DFT results

At the HISS level, the (11-20) surface plane of ZnPtBa in P-6m2 (slab thickness = 4.4 Å) (remark: doubtful: it includes the strain energy of another functional's geometry) shows an E<sub>surf</sub> of 0.6 J/m2.
At the MACE-MPA-0 (machine-learned potential) level, the (110) surface plane of AlPtFeHf in F-43m (slab thickness = 8.7 Å) shows an E<sub>surf</sub> of 1.6 J/m2.